DFT results

When a 2D form of CGe10P12Si is calculated with GGA-PBEsol, the mixing energy relative to isostructural Ge5SiP6 and Ge5CP6 sheets is -7.080 meV atom⁻¹.